Relaxed structures from a DFT study of the reaction O-H* + ZrI4 → O-ZrI3* + HI (first ligand exchange) on hydroxylated monoclinic HfO2(-111), with 2.3 terminal OH and 2.3 bridging OH per nm²

They can include metastable forms, forms that only their symmetry keeps from distorting, and reference structures, such as a clean host or a free molecule. Many lattices were held, and may come from another functional. Learned potentials proposed many of the starting structures, and made any amorphous part.

A slab (12 H, 36 Hf, 4 I, 78 O and 1 Zr atoms), relaxed in r2SCAN+rVV10 with the first 45 atoms held:
131
Lattice="11.8704 0 0 -4.9449 11.0328 0 0 0 27.5" pbc="T T F"
H 5.751 0.775 6.004
H 0.148 4.439 6
H 6.411 8.122 6.001
O 6.536 0.742 6.556
O 0.933 4.409 6.553
O 7.196 8.091 6.554
H 7.313 2.317 6.789
H 1.708 5.995 6.787
H -3.897 9.674 6.787
O 7.827 3.063 7.194
O 2.221 6.74 7.193
O -3.384 10.418 7.194
O 10.59 0.437 7.717
O 4.985 4.115 7.717
O -0.62 7.793 7.717
O 4.18 0.523 7.891
O -1.425 4.201 7.891
O 4.84 7.878 7.891
O 1.743 1.992 8.309
Hf 9.5 2.307 8.263
O 8.008 5.67 8.308
Hf 3.895 5.984 8.263
O 2.403 9.348 8.307
Hf -1.71 9.662 8.263
Hf 6.26 0.164 8.485
O 8.253 0.694 8.528
Hf 3.756 2.563 8.468
Hf 0.655 3.841 8.484
O 2.648 4.372 8.528
Hf -1.849 6.241 8.467
Hf 6.92 7.519 8.484
O -2.957 8.05 8.527
Hf 4.416 9.918 8.467
Hf 0.508 0.409 8.787
Hf 6.774 4.087 8.787
Hf 1.168 7.764 8.787
O 5.817 2.115 9.188
O 0.213 5.793 9.187
O 6.478 9.47 9.187
O -0.555 2.245 9.378
O 5.71 5.923 9.378
O 0.105 9.6 9.378
O 8.502 3.201 9.728
O 2.897 6.879 9.728
O -2.708 10.556 9.728
O 3.704 2.757 10.431
O -1.908 6.454 10.432
O 4.358 10.131 10.436
O 6.61 0.147 10.798
O 1.012 3.818 10.77
O 7.272 7.512 10.79
O 0.206 0.296 10.942
O 6.48 3.983 10.94
O 0.861 7.659 10.938
Hf 5.501 1.976 11.292
Hf -0.108 5.648 11.274
Hf 6.136 9.345 11.306
Hf -0.267 2.275 11.535
Hf 5.997 5.967 11.543
O 4.227 0.413 11.628
O -1.384 4.088 11.575
O 4.879 7.765 11.598
Hf 0.385 9.639 11.58
O 9.632 1.68 11.696
Hf 8.516 3.498 11.747
O 4.025 5.365 11.673
Hf 2.899 7.175 11.747
O -1.592 9.032 11.676
Hf -2.691 10.842 11.753
Hf 8.371 0.111 12.004
Hf 2.761 3.803 11.962
Hf -2.854 7.474 11.986
O 1.787 1.782 12.348
O 8.038 5.489 12.357
O 2.405 9.155 12.359
O 7.244 1.952 12.504
O 1.627 5.627 12.479
O -3.978 9.312 12.508
O 4.562 3.023 12.823
O -1.059 6.656 12.823
O 5.17 10.299 12.872
O -0.248 2.606 13.543
O 6.018 6.273 13.585
O 0.31 9.854 13.633
O 8.813 3.551 13.899
O 3.202 7.168 13.891
O 2.44 3.686 14.043
O -2.352 10.837 13.981
O -3.124 7.383 14.114
O 3.076 11.017 14.1
Hf 1.474 1.701 14.473
Hf 7.751 5.368 14.494
Hf 2.101 9.024 14.486
O 5.601 1.424 14.735
O 0.009 5.041 14.717
O 0.188 0.146 14.76
Hf 7.61 1.948 14.787
Hf 4.499 3.26 14.78
Hf 2.009 5.595 14.794
Hf -1.067 6.784 14.775
Hf -3.677 9.347 14.765
O 6.269 8.771 14.851
Hf 5.111 10.577 14.885
Hf -1.256 3.445 15.03
O 6.522 3.788 14.951
Hf 4.988 7.159 15.045
O 0.907 7.412 15
Hf -0.557 10.946 15.153
O 9.661 1.6 15.336
O 4.065 5.263 15.405
O 3.269 1.747 15.502
O 3.888 8.948 15.51
O -2.328 5.311 15.568
O -1.479 8.813 15.564
O 0.429 2.684 16.069
O 6.682 6.347 16.079
O 1.174 10.082 16.052
H 0.944 3.43 16.489
H -1.565 8.855 16.533
H 1.682 10.791 16.522
O 7.325 1.404 16.713
O 1.696 4.966 16.7
O -3.647 9.587 16.748
H 7.072 6.573 16.939
H 8.073 1.378 17.32
H 2.435 4.945 17.316
I 5.355 10.597 18.056
I -1.098 10.949 18.259
Zr -3.799 9.883 18.616
I 8.178 7.229 19.351
I 1.041 0.33 20.985

A slab (12 H, 36 Hf, 4 I, 78 O and 1 Zr atoms), relaxed in r2SCAN+rVV10 with the first 45 atoms held:
131
Lattice="11.8704 0 0 -4.9449 11.0328 0 0 0 27.5" pbc="T T F"
H 5.751 0.775 6.004
H 0.148 4.439 6
H 6.411 8.122 6.001
O 6.536 0.742 6.556
O 0.933 4.409 6.553
O 7.196 8.091 6.554
H 7.313 2.317 6.789
H 1.708 5.995 6.787
H -3.897 9.674 6.787
O 7.827 3.063 7.194
O 2.221 6.74 7.193
O -3.384 10.418 7.194
O 10.59 0.437 7.717
O 4.985 4.115 7.717
O -0.62 7.793 7.717
O 4.18 0.523 7.891
O -1.425 4.201 7.891
O 4.84 7.878 7.891
O 1.743 1.992 8.309
Hf 9.5 2.307 8.263
O 8.008 5.67 8.308
Hf 3.895 5.984 8.263
O 2.403 9.348 8.307
Hf -1.71 9.662 8.263
Hf 6.26 0.164 8.485
O 8.253 0.694 8.528
Hf 3.756 2.563 8.468
Hf 0.655 3.841 8.484
O 2.648 4.372 8.528
Hf -1.849 6.241 8.467
Hf 6.92 7.519 8.484
O -2.957 8.05 8.527
Hf 4.416 9.918 8.467
Hf 0.508 0.409 8.787
Hf 6.774 4.087 8.787
Hf 1.168 7.764 8.787
O 5.817 2.116 9.188
O 0.213 5.793 9.187
O 6.478 9.47 9.187
O -0.556 2.245 9.378
O 5.71 5.923 9.378
O 0.104 9.6 9.378
O 8.502 3.201 9.728
O 2.897 6.879 9.728
O -2.708 10.556 9.728
O 3.702 2.774 10.448
O -1.897 6.434 10.426
O 4.353 10.112 10.433
O 6.607 0.154 10.79
O 1.013 3.828 10.795
O 7.266 7.517 10.779
O 0.204 0.298 10.94
O 6.469 3.974 10.943
O 0.863 7.645 10.934
Hf 5.487 1.994 11.316
Hf -0.099 5.645 11.29
Hf 6.139 9.334 11.281
Hf 0.389 9.631 11.532
O 4.222 0.419 11.612
Hf -0.273 2.287 11.565
O -1.385 4.091 11.62
Hf 5.987 5.959 11.561
O 4.883 7.763 11.622
O -1.599 9.045 11.65
O 9.62 1.674 11.673
Hf 8.512 3.478 11.747
O 4.022 5.356 11.677
Hf -2.699 10.868 11.739
Hf 2.906 7.161 11.76
Hf -2.841 7.474 11.938
Hf 8.348 0.117 11.985
Hf 2.771 3.788 12.016
O 1.757 1.803 12.349
O 8.052 5.478 12.299
O 2.415 9.137 12.343
O 7.234 1.956 12.521
O 1.641 5.619 12.516
O -3.989 9.309 12.518
O -1.046 6.701 12.812
O 5.203 10.332 12.836
O 4.572 3.016 12.899
O -0.309 2.546 13.591
O 6.001 6.201 13.598
O 0.344 9.866 13.559
O 8.733 3.54 13.945
O 3.206 7.191 13.949
O -2.418 10.862 13.871
O -3.188 7.35 14.029
O 3.04 11.003 14.045
O 2.413 3.627 14.108
Hf 7.774 5.398 14.413
Hf 1.416 1.682 14.493
Hf 2.11 9.036 14.496
O -0.013 5.062 14.732
Hf -3.616 9.297 14.683
O 5.605 1.409 14.762
Hf 1.988 5.58 14.826
Hf -1.083 6.909 14.768
Hf 5.139 10.566 14.79
Hf 7.619 1.886 14.855
Hf 4.44 3.161 14.912
O 6.289 8.721 14.875
O 0.247 0.061 14.988
O 0.907 7.431 15.001
Hf -0.604 10.822 15.026
Hf -1.294 3.499 15.117
Hf 4.962 7.17 15.122
O 9.681 1.508 15.257
O 4.11 5.181 15.305
O 6.607 3.801 15.427
O -1.63 8.935 15.414
O 3.216 1.587 15.52
O -2.328 5.429 15.462
O 3.904 9.064 15.496
O 0.412 2.696 16.082
O 6.779 6.303 16.064
O 1.022 10.018 16.063
H 0.933 3.43 16.517
H 1.589 10.754 16.485
O 7.36 1.004 16.662
O 1.705 4.939 16.711
O -3.809 8.88 16.882
H 7.359 8.292 17.212
H -2.999 8.626 17.344
H 8.025 1.08 17.354
Zr 6.554 4.93 17.408
H 2.42 4.982 17.357
I 9.154 3.474 17.899
I 4.328 7.005 18.021
I 4.656 2.984 18.179
I 7.691 6.403 19.569

A slab (11 H, 36 Hf, 3 I, 78 O and 1 Zr atoms), relaxed in r2SCAN+rVV10 with the first 45 atoms held:
129
Lattice="11.8704 0 0 -4.9449 11.0328 0 0 0 27.5" pbc="T T F"
H 5.751 0.775 6.004
H 0.148 4.439 6
H 6.411 8.122 6.001
O 6.536 0.742 6.556
O 0.933 4.409 6.553
O 7.196 8.091 6.554
H 7.313 2.317 6.789
H 1.708 5.995 6.787
H -3.897 9.674 6.787
O 7.827 3.063 7.194
O 2.221 6.74 7.193
O -3.384 10.418 7.194
O 10.59 0.437 7.717
O 4.985 4.115 7.717
O -0.62 7.793 7.717
O 4.18 0.523 7.891
O -1.425 4.201 7.891
O 4.84 7.878 7.891
O 1.743 1.992 8.309
Hf 9.5 2.307 8.263
O 8.008 5.67 8.308
Hf 3.895 5.984 8.263
O 2.403 9.348 8.307
Hf -1.71 9.662 8.263
Hf 6.26 0.164 8.485
O 8.253 0.694 8.528
Hf 3.756 2.563 8.468
Hf 0.655 3.841 8.484
O 2.648 4.372 8.528
Hf -1.849 6.241 8.467
Hf 6.92 7.519 8.484
O -2.957 8.05 8.527
Hf 4.416 9.918 8.467
Hf 0.508 0.409 8.787
Hf 6.774 4.087 8.787
Hf 1.168 7.764 8.787
O 5.817 2.115 9.188
O 0.213 5.793 9.187
O 6.478 9.47 9.187
O -0.555 2.245 9.378
O 5.71 5.923 9.378
O 0.105 9.6 9.378
O 8.502 3.201 9.728
O 2.897 6.879 9.728
O -2.708 10.556 9.728
O 3.699 2.751 10.432
O -1.899 6.456 10.436
O 4.36 10.128 10.434
O 6.607 0.152 10.786
O 1.007 3.841 10.783
O 7.279 7.514 10.795
O 0.195 0.29 10.93
O 6.468 3.971 10.939
O 0.866 7.657 10.942
Hf 5.49 1.98 11.304
Hf -0.12 5.657 11.288
Hf 6.154 9.345 11.299
Hf -0.283 2.284 11.519
Hf 6.002 5.957 11.536
O 4.23 0.403 11.625
O -1.39 4.089 11.586
O 4.885 7.774 11.597
Hf 0.393 9.639 11.577
O 9.618 1.682 11.674
O 4.015 5.369 11.668
Hf 2.909 7.194 11.738
O -1.575 9.028 11.696
Hf -2.682 10.837 11.745
Hf 8.505 3.486 11.762
Hf 8.348 0.121 11.991
Hf 2.773 3.799 11.961
Hf -2.848 7.464 11.997
O 1.745 1.781 12.301
O 8.044 5.464 12.338
O 2.42 9.17 12.34
O 7.22 1.941 12.521
O 1.625 5.646 12.519
O -3.948 9.322 12.515
O 5.185 10.363 12.835
O 4.539 2.987 12.854
O -1.055 6.645 12.859
O 5.997 6.217 13.545
O -0.292 2.579 13.559
O 0.377 9.869 13.639
O 8.817 3.513 13.934
O 3.185 7.235 13.876
O 2.4 3.673 14.011
O -2.349 10.949 13.986
O -3.195 7.31 14.075
O 3.053 11.006 14.1
Hf 1.412 1.676 14.399
Hf 7.738 5.36 14.495
Hf 2.137 9.025 14.498
Hf 1.98 5.606 14.701
O 6.266 8.743 14.668
Hf 7.568 1.917 14.836
Hf 4.493 3.283 14.845
O 0.017 5.029 14.841
Hf -1.117 6.85 14.825
Hf -3.61 9.272 14.809
Hf 5.147 10.558 14.802
O 0.237 0.071 14.926
O 5.47 1.4 14.892
O 6.496 3.77 14.901
Hf 5.019 7.173 15
O 0.92 7.406 15.028
Hf -1.273 3.429 15.083
Hf -0.607 10.757 15.18
O 9.677 1.535 15.338
O 4.019 5.311 15.285
O -1.542 8.837 15.331
O -2.344 5.309 15.572
O 3.94 9 15.557
O 3.032 1.941 15.69
O 0.456 2.596 16.094
O 6.656 6.372 16.056
O 1.155 10.001 16.119
H 7.174 7.118 16.486
H 1.663 10.661 16.629
O 7.887 8.599 16.677
O 7.444 1.587 16.782
O 1.938 4.79 16.775
H 2.725 5.164 17.208
H 6.691 1.884 17.312
Zr 1.972 2.752 17.365
H -3.325 8.727 17.37
I -1.852 10.977 18.014
I 4.737 3.604 18.101
I 0.624 2.761 19.761

A slab (11 H, 36 Hf, 3 I, 78 O and 1 Zr atoms), relaxed in r2SCAN+rVV10 with the first 45 atoms held:
129
Lattice="11.8704 0 0 -4.9449 11.0328 0 0 0 27.5" pbc="T T F"
H 5.751 0.775 6.004
H 0.148 4.439 6
H 6.411 8.122 6.001
O 6.536 0.742 6.556
O 0.933 4.409 6.553
O 7.196 8.091 6.554
H 7.313 2.317 6.789
H 1.708 5.995 6.787
H -3.897 9.674 6.787
O 7.827 3.063 7.194
O 2.221 6.74 7.193
O -3.384 10.418 7.194
O 10.59 0.437 7.717
O 4.985 4.115 7.717
O -0.62 7.793 7.717
O 4.18 0.523 7.891
O -1.425 4.201 7.891
O 4.84 7.878 7.891
O 1.743 1.992 8.309
Hf 9.5 2.307 8.263
O 8.008 5.67 8.308
Hf 3.895 5.984 8.263
O 2.403 9.348 8.307
Hf -1.71 9.662 8.263
Hf 6.26 0.164 8.485
O 8.253 0.694 8.528
Hf 3.756 2.563 8.468
Hf 0.655 3.841 8.484
O 2.648 4.372 8.528
Hf -1.849 6.241 8.467
Hf 6.92 7.519 8.484
O -2.957 8.05 8.527
Hf 4.416 9.918 8.467
Hf 0.508 0.409 8.787
Hf 6.774 4.087 8.787
Hf 1.168 7.764 8.787
O 5.817 2.115 9.188
O 0.213 5.793 9.187
O 6.478 9.47 9.187
O -0.555 2.245 9.378
O 5.71 5.923 9.378
O 0.105 9.6 9.378
O 8.502 3.201 9.728
O 2.897 6.879 9.728
O -2.708 10.556 9.728
O 3.7 2.754 10.434
O -1.9 6.453 10.436
O 4.359 10.12 10.433
O 6.605 0.155 10.785
O 1.007 3.841 10.784
O 7.278 7.511 10.795
O 0.195 0.29 10.929
O 6.469 3.97 10.94
O 0.865 7.656 10.942
Hf 5.487 1.982 11.307
Hf -0.118 5.657 11.288
Hf 6.155 9.342 11.298
Hf -0.282 2.283 11.517
Hf 6 5.955 11.537
O 4.227 0.405 11.624
O -1.389 4.089 11.592
O 4.886 7.774 11.605
Hf 0.391 9.639 11.578
O 9.616 1.681 11.664
O 4.014 5.371 11.667
Hf 2.907 7.196 11.741
O -1.577 9.027 11.693
Hf -2.683 10.836 11.746
Hf 8.506 3.485 11.761
Hf 8.349 0.118 11.982
Hf 2.775 3.8 11.966
Hf -2.848 7.462 11.997
O 1.744 1.783 12.3
O 8.044 5.461 12.342
O 2.416 9.171 12.341
O 7.22 1.94 12.527
O 1.626 5.646 12.519
O -3.95 9.319 12.514
O 5.192 10.371 12.83
O 4.544 2.995 12.861
O -1.056 6.647 12.859
O 5.994 6.206 13.548
O -0.306 2.556 13.559
O 0.369 9.874 13.634
O 8.815 3.499 13.932
O 3.178 7.239 13.881
O 2.396 3.67 14.016
O -2.359 10.943 13.982
O -3.199 7.308 14.075
O 3.068 11.011 14.082
Hf 1.412 1.672 14.397
Hf 7.735 5.356 14.497
Hf 2.121 9.034 14.508
Hf 1.979 5.607 14.704
O 6.256 8.747 14.657
Hf 7.552 1.905 14.822
O 0.013 5.031 14.831
Hf -1.12 6.852 14.824
Hf -3.614 9.272 14.805
Hf 5.145 10.558 14.796
O 0.228 0.071 14.932
O 5.477 1.397 14.871
Hf 4.494 3.28 14.861
O 6.507 3.762 14.938
Hf 5.014 7.173 14.996
O 0.914 7.407 15.031
Hf -1.269 3.431 15.076
Hf -0.611 10.759 15.19
O 4.02 5.311 15.279
O -1.549 8.838 15.328
O 9.655 1.556 15.409
O -2.346 5.305 15.571
O 3.938 9.01 15.556
O 3.039 1.923 15.681
O 0.463 2.6 16.083
O 6.653 6.376 16.052
O 1.139 10.014 16.112
H 7.17 7.125 16.48
H 1.629 10.763 16.552
O 7.33 1.275 16.725
O 7.874 8.597 16.671
O 1.931 4.793 16.766
H 2.721 5.155 17.206
H 8.099 1.262 17.302
Zr 1.979 2.75 17.365
H -3.347 8.736 17.37
I -1.891 10.969 18.017
I 4.714 3.583 18.079
I 0.564 2.768 19.727

A slab (11 H, 36 Hf, 3 I, 78 O and 1 Zr atoms), relaxed in r2SCAN+rVV10 with the first 45 atoms held:
129
Lattice="11.8704 0 0 -4.9449 11.0328 0 0 0 27.5" pbc="T T F"
H 5.751 0.775 6.004
H 0.148 4.439 6
H 6.411 8.122 6.001
O 6.536 0.742 6.556
O 0.933 4.409 6.553
O 7.196 8.091 6.554
H 7.313 2.317 6.789
H 1.708 5.995 6.787
H -3.897 9.674 6.787
O 7.827 3.063 7.194
O 2.221 6.74 7.193
O -3.384 10.418 7.194
O 10.59 0.437 7.717
O 4.985 4.115 7.717
O -0.62 7.793 7.717
O 4.18 0.523 7.891
O -1.425 4.201 7.891
O 4.84 7.878 7.891
O 1.743 1.992 8.309
Hf 9.5 2.307 8.263
O 8.008 5.67 8.308
Hf 3.895 5.984 8.263
O 2.403 9.348 8.307
Hf -1.71 9.662 8.263
Hf 6.26 0.164 8.485
O 8.253 0.694 8.528
Hf 3.756 2.563 8.468
Hf 0.655 3.841 8.484
O 2.648 4.372 8.528
Hf -1.849 6.241 8.467
Hf 6.92 7.519 8.484
O -2.957 8.05 8.527
Hf 4.416 9.918 8.467
Hf 0.508 0.409 8.787
Hf 6.774 4.087 8.787
Hf 1.168 7.764 8.787
O 5.817 2.115 9.188
O 0.213 5.793 9.187
O 6.478 9.47 9.187
O -0.555 2.245 9.378
O 5.71 5.923 9.378
O 0.105 9.6 9.378
O 8.502 3.201 9.728
O 2.897 6.879 9.728
O -2.708 10.556 9.728
O 3.709 2.778 10.428
O -1.912 6.449 10.433
O 4.374 10.144 10.449
O 6.63 0.15 10.799
O 1.003 3.828 10.767
O 7.272 7.523 10.794
O 0.204 0.289 10.946
O 6.476 3.986 10.942
O 0.861 7.656 10.935
Hf 5.506 1.979 11.29
Hf -0.117 5.651 11.285
Hf 6.133 9.347 11.317
Hf -0.269 2.279 11.539
Hf 0.394 9.641 11.532
O 4.221 0.417 11.569
O -1.387 4.091 11.595
Hf 5.999 5.972 11.555
O 4.872 7.766 11.581
O 9.634 1.675 11.715
O 4.032 5.364 11.705
Hf 2.901 7.17 11.747
O -1.597 9.043 11.685
Hf -2.694 10.863 11.737
Hf 8.508 3.503 11.762
Hf 8.383 0.104 12.03
Hf 2.754 3.796 11.966
Hf -2.853 7.465 11.982
O 1.767 1.804 12.323
O 2.43 9.147 12.348
O 8.02 5.489 12.368
O 7.245 1.957 12.504
O 1.623 5.617 12.478
O -3.982 9.303 12.552
O 4.54 2.993 12.826
O -1.069 6.681 12.832
O 5.216 10.261 12.941
O 0.392 9.936 13.547
O -0.266 2.582 13.555
O 6.031 6.364 13.594
O 8.794 3.565 13.92
O 3.156 7.168 13.899
O -2.362 10.918 13.883
O 8.025 0.007 14.106
O 2.416 3.649 14.054
O -3.179 7.365 14.104
Hf 1.467 1.714 14.482
Hf 7.721 5.4 14.547
Hf 2.113 9.046 14.48
O 5.606 1.415 14.714
O -0.02 5.078 14.692
Hf -3.533 9.344 14.707
O 0.258 0.095 14.828
Hf 7.596 1.957 14.793
Hf 4.486 3.206 14.786
Hf 1.958 5.592 14.777
Hf -1.104 6.889 14.794
Hf -1.263 3.491 15.025
O 6.492 3.8 14.972
O 0.893 7.45 14.993
Hf 5.153 10.629 14.965
Hf -0.567 10.869 15.025
Hf 4.9 7.091 15.066
O 4.056 5.215 15.294
O 6.374 8.75 15.337
O -1.514 8.944 15.312
O 9.665 1.615 15.35
O 3.927 8.994 15.394
O 3.266 1.665 15.557
O -2.333 5.358 15.568
O 0.414 2.709 16.061
O 6.73 6.399 16.143
O 1.084 10.085 16.076
H 0.938 3.444 16.493
H 1.609 10.834 16.482
O 7.314 1.34 16.702
O 1.693 4.953 16.678
O -3.489 9.189 16.837
H -2.619 9.065 17.233
H 8.068 1.248 17.296
H 2.423 5.013 17.304
Zr 6.802 7.949 17.38
I 5.609 10.65 18.033
I 4.155 7.072 18.141
I 8.442 6.936 19.359

A slab (11 H, 36 Hf, 3 I, 78 O and 1 Zr atoms), relaxed in r2SCAN+rVV10 with the first 45 atoms held:
129
Lattice="11.8704 0 0 -4.9449 11.0328 0 0 0 27.5" pbc="T T F"
H 5.751 0.775 6.004
H 0.148 4.439 6
H 6.411 8.122 6.001
O 6.536 0.742 6.556
O 0.933 4.409 6.553
O 7.196 8.091 6.554
H 7.313 2.317 6.789
H 1.708 5.995 6.787
H -3.897 9.674 6.787
O 7.827 3.063 7.194
O 2.221 6.74 7.193
O -3.384 10.418 7.194
O 10.59 0.437 7.717
O 4.985 4.115 7.717
O -0.62 7.793 7.717
O 4.18 0.523 7.891
O -1.425 4.201 7.891
O 4.84 7.878 7.891
O 1.743 1.992 8.309
Hf 9.5 2.307 8.263
O 8.008 5.67 8.308
Hf 3.895 5.984 8.263
O 2.403 9.348 8.307
Hf -1.71 9.662 8.263
Hf 6.26 0.164 8.485
O 8.253 0.694 8.528
Hf 3.756 2.563 8.468
Hf 0.655 3.841 8.484
O 2.648 4.372 8.528
Hf -1.849 6.241 8.467
Hf 6.92 7.519 8.484
O -2.957 8.05 8.527
Hf 4.416 9.918 8.467
Hf 0.508 0.409 8.787
Hf 6.774 4.087 8.787
Hf 1.168 7.764 8.787
O 5.817 2.116 9.188
O 0.213 5.793 9.187
O 6.478 9.47 9.187
O -0.556 2.245 9.378
O 5.71 5.923 9.378
O 0.104 9.6 9.378
O 8.502 3.201 9.728
O 2.897 6.879 9.728
O -2.708 10.556 9.728
O 3.699 2.753 10.434
O -1.9 6.452 10.436
O 4.359 10.12 10.433
O 6.604 0.155 10.785
O 1.006 3.841 10.784
O 7.278 7.511 10.795
O 0.195 0.29 10.929
O 6.469 3.97 10.94
O 0.865 7.656 10.942
Hf 5.486 1.982 11.307
Hf -0.119 5.657 11.288
Hf 6.155 9.342 11.298
Hf -0.282 2.282 11.517
Hf 6 5.956 11.537
O 4.227 0.405 11.624
O -1.389 4.089 11.592
O 4.886 7.774 11.605
Hf 0.391 9.639 11.578
O 9.616 1.681 11.665
O 4.014 5.371 11.667
Hf 2.907 7.196 11.741
O -1.578 9.027 11.693
Hf -2.683 10.836 11.746
Hf 8.506 3.485 11.761
Hf 8.348 0.118 11.981
Hf 2.775 3.799 11.967
Hf -2.849 7.462 11.997
O 1.744 1.783 12.301
O 8.044 5.461 12.342
O 2.416 9.171 12.341
O 7.22 1.94 12.527
O 1.626 5.646 12.519
O -3.95 9.319 12.514
O 5.192 10.371 12.83
O 4.543 2.995 12.861
O -1.056 6.647 12.859
O 5.994 6.207 13.548
O -0.306 2.557 13.558
O 0.37 9.875 13.633
O 8.815 3.499 13.931
O 3.178 7.239 13.881
O 2.396 3.671 14.016
O -2.359 10.944 13.982
O -3.199 7.308 14.075
O 3.067 11.011 14.082
Hf 1.413 1.673 14.397
Hf 7.735 5.356 14.497
Hf 2.121 9.034 14.508
Hf 1.979 5.608 14.704
O 6.257 8.748 14.657
Hf 7.551 1.905 14.822
O 0.014 5.031 14.833
Hf -1.12 6.852 14.824
Hf -3.614 9.273 14.805
Hf 5.145 10.559 14.796
O 0.229 0.072 14.932
O 5.478 1.398 14.872
Hf 4.494 3.281 14.861
O 6.507 3.762 14.938
Hf 5.014 7.174 14.996
O 0.914 7.408 15.032
Hf -1.269 3.432 15.076
Hf -0.61 10.759 15.189
O 4.02 5.312 15.279
O -1.549 8.839 15.328
O 9.655 1.556 15.407
O -2.346 5.305 15.571
O 3.938 9.011 15.556
O 3.039 1.925 15.681
O 0.463 2.601 16.084
O 6.653 6.377 16.052
O 1.139 10.013 16.111
H 7.171 7.126 16.479
H 1.629 10.762 16.553
O 7.331 1.277 16.725
O 7.875 8.597 16.671
O 1.931 4.796 16.768
H 2.722 5.158 17.206
H 8.103 1.263 17.3
Zr 1.98 2.751 17.365
H -3.344 8.735 17.37
I -1.893 10.97 18.01
I 4.715 3.581 18.079
I 0.575 2.753 19.734

A slab (11 H, 36 Hf, 3 I, 78 O and 1 Zr atoms), relaxed in r2SCAN+rVV10 with the first 45 atoms held:
129
Lattice="11.8704 0 0 -4.9449 11.0328 0 0 0 27.5" pbc="T T F"
H 5.751 0.775 6.004
H 0.148 4.439 6
H 6.411 8.122 6.001
O 6.536 0.742 6.556
O 0.933 4.409 6.553
O 7.196 8.091 6.554
H 7.313 2.317 6.789
H 1.708 5.995 6.787
H -3.897 9.674 6.787
O 7.827 3.063 7.194
O 2.221 6.74 7.193
O -3.384 10.418 7.194
O 10.59 0.437 7.717
O 4.985 4.115 7.717
O -0.62 7.793 7.717
O 4.18 0.523 7.891
O -1.425 4.201 7.891
O 4.84 7.878 7.891
O 1.743 1.992 8.309
Hf 9.5 2.307 8.263
O 8.008 5.67 8.308
Hf 3.895 5.984 8.263
O 2.403 9.348 8.307
Hf -1.71 9.662 8.263
Hf 6.26 0.164 8.485
O 8.253 0.694 8.528
Hf 3.756 2.563 8.468
Hf 0.655 3.841 8.484
O 2.648 4.372 8.528
Hf -1.849 6.241 8.467
Hf 6.92 7.519 8.484
O -2.957 8.05 8.527
Hf 4.416 9.918 8.467
Hf 0.508 0.409 8.787
Hf 6.774 4.087 8.787
Hf 1.168 7.764 8.787
O 5.817 2.115 9.188
O 0.213 5.793 9.187
O 6.478 9.47 9.187
O -0.555 2.245 9.378
O 5.71 5.923 9.378
O 0.105 9.6 9.378
O 8.502 3.201 9.728
O 2.897 6.879 9.728
O -2.708 10.556 9.728
O 3.705 2.781 10.434
O -1.904 6.448 10.428
O 4.363 10.121 10.441
O 6.619 0.132 10.798
O 1.008 3.837 10.775
O 7.274 7.522 10.792
O 0.201 0.296 10.944
O 6.473 3.977 10.941
O 0.87 7.658 10.945
Hf 5.495 1.975 11.295
Hf -0.104 5.653 11.278
Hf 6.152 9.336 11.292
Hf -0.277 2.292 11.525
O 4.221 0.415 11.569
O -1.396 4.089 11.6
Hf 5.997 5.967 11.56
O 4.886 7.768 11.613
Hf 0.379 9.635 11.589
O 9.62 1.667 11.694
O 4.035 5.364 11.677
O -1.599 9.04 11.667
Hf -2.693 10.868 11.732
Hf 8.499 3.476 11.753
Hf 2.91 7.167 11.767
Hf 8.35 0.105 11.996
Hf 2.77 3.813 11.978
Hf -2.846 7.475 11.976
O 1.757 1.832 12.32
O 8.038 5.47 12.323
O 2.43 9.127 12.394
O 7.222 1.942 12.511
O 1.641 5.632 12.491
O -3.978 9.312 12.55
O 4.574 3.006 12.849
O -1.067 6.657 12.808
O 5.199 10.295 12.869
O -0.303 2.582 13.547
O 5.998 6.263 13.602
O 0.364 9.917 13.609
O -2.37 10.908 13.814
O 8.701 3.513 13.951
O 3.257 7.129 13.995
O 8.024 0.002 14.08
O 2.476 3.701 14.082
O -3.22 7.317 14.072
Hf 1.437 1.703 14.435
Hf 7.782 5.418 14.45
Hf 2.081 9.046 14.524
O 0.049 5.027 14.716
Hf -3.515 9.373 14.733
O 0.232 0.134 14.839
O 5.567 1.369 14.799
Hf 4.445 3.107 14.833
Hf -1.073 6.834 14.76
Hf 5.159 10.609 14.814
Hf 7.576 1.871 14.86
Hf 2 5.592 14.859
Hf -1.274 3.467 15.044
O 0.929 7.412 15
Hf 5.049 7.257 15.133
O -1.499 8.781 15.126
O 6.384 8.813 15.078
Hf -0.727 10.78 15.184
O 6.512 3.771 15.344
O 9.674 1.572 15.387
O 3.191 1.657 15.471
O -2.297 5.318 15.495
O 3.93 9.074 15.478
O 4.279 5.152 15.561
O 6.773 6.302 16.046
O 0.406 2.688 16.071
O 1.033 10.021 16.118
O -2.594 10.366 16.427
H 0.933 3.416 16.499
H 1.56 10.747 16.557
O 7.348 1.173 16.732
O 1.739 4.96 16.734
H 1.929 0.076 16.875
Zr 5.929 4.86 17.093
H 8.023 1.287 17.408
H 2.443 4.92 17.391
I 4.334 2.806 18.242
I 4.486 7.134 18.209
I 8.218 4.251 18.587
